Calculated properties

Calculations on Ag2InGaS4 (space group I-4) with r2SCAN yield a bulk modulus of 63 GPa. With Boltzmann equation in r2SCAN, with Mg's mass set to 65.4, we obtain for chalcopyrite MgSiAs2 (space group I-42d, #122) (temperature: 300, mass of: Mg, mass: 65.4) a mean lattice thermal conductivity at 300 K by the Boltzmann equation in r2SCAN, with one element's mass changed of 13.20 W/(m K), a lattice thermal conductivity in its best direction at 300 K by the Boltzmann equation in r2SCAN, with one element's mass changed of 13.60 W/(m K), a lattice thermal conductivity in its worst direction at 300 K by the Boltzmann equation in r2SCAN, with one element's mass changed of 12.40 W/(m K), a ratio of the best direction's lattice thermal conductivity to the worst's at 300 K by the Boltzmann equation in r2SCAN, with one element's mass changed of 1.10, a mean lattice thermal conductivity with one isotope of each element at 300 K by the Boltzmann equation in r2SCAN, with one element's mass changed of 13.58 W/(m K) and a mean width of the phonons, as a share of their frequency, at 300 K by the Boltzmann equation in r2SCAN, with one element's mass changed of 0.64 %.